- Al2CdO4 (Imma): PBEsol transverse speed of sound in a polycrystal 4.016 km/s, elastic Debye temperature 609.3 K
- Fe2AsTe (P6_3/mmc): PBEsol transverse speed of sound in a polycrystal 2.385 km/s, elastic Debye temperature 321.8 K
- RhIrMnTa (I-4m2): PBEsol transverse speed of sound in a polycrystal 2.781 km/s, elastic Debye temperature 381.4 K
- InPdF6 (P2_1/c): PET-MAD-S 1.6 (machine-learned potential) transverse speed of sound in a polycrystal 2.095 km/s, elastic Debye temperature 289.4 K
- GaFeMnW (P-43m): MACE-MPA-0 (machine-learned potential) transverse speed of sound in a polycrystal 2.595 km/s, elastic Debye temperature 366.8 K
- AlBi2S4Cl (C2/m): PBEsol transverse speed of sound in a polycrystal 1.721 km/s, elastic Debye temperature 202.2 K
- MoFeGaC (P-3m1): r2SCAN transverse speed of sound in a polycrystal 3.101 km/s, elastic Debye temperature 453.1 K
- B2PN (I-42d): PBEsol transverse speed of sound in a polycrystal 8.320 km/s, elastic Debye temperature 1333 K
- GaIn2PtZr4 (I4mm): PET-MAD-S 1.6 (machine-learned potential) transverse speed of sound in a polycrystal 2.003 km/s, elastic Debye temperature 245.6 K
- GaRuCl6 (R-3): PBEsol transverse speed of sound in a polycrystal 2.689 km/s, elastic Debye temperature 325.7 K
- CuAuBr6 (P-3): PET-OMAD-S (machine-learned potential) transverse speed of sound in a polycrystal 1.091 km/s, elastic Debye temperature 123.1 K
- MnSrSb (P4/nmm), P = 4.5 GPa: HSE06 transverse speed of sound in a polycrystal 2.508 km/s, elastic Debye temperature 281.4 K
- Rh3Mn2Ge (P-3m1), P = 6 GPa: r2SCAN transverse speed of sound in a polycrystal 3.253 km/s, elastic Debye temperature 455.1 K
- PdSiS (Pca2_1): r2SCAN transverse speed of sound in a polycrystal 3.475 km/s, elastic Debye temperature 452.9 K
- Fe2SmC2 (I4/mmm): PBEsol transverse speed of sound in a polycrystal 3.306 km/s, elastic Debye temperature 483.2 K
- KZnSbBr2Cl4 (C2): PBEsol transverse speed of sound in a polycrystal 1.290 km/s, elastic Debye temperature 138.5 K